Simulation summary

r2SCAN run on Ag15InSn4 in P4/mmm, neutral Sn vacancy (site 1 of 2), 40-atom cell (remark: doubtful) finished: density of states N(E) averaged over approximately EF ± 0.4 eV = 0.311 states/eV per atom
PBEsol run on intermetallic Ba2SrAg in R3m, neutral Ba-site vacancy (3-fold site), simulation box of 28 atoms finished: density of states N(E) averaged over approximately EF ± 0.4 eV = 1.200 states/eV per atom
r2SCAN run on AgInSeTe in R3m, Te-site S, 1 of 7 replaced finished: density of states N(E) averaged over approximately EF ± 0.4 eV = 0.233 states/eV per atom
WC run on La6CN2O3 in C2/m finished: density of states N(E) averaged over approximately EF ± 0.4 eV = 0.258 states/eV per atom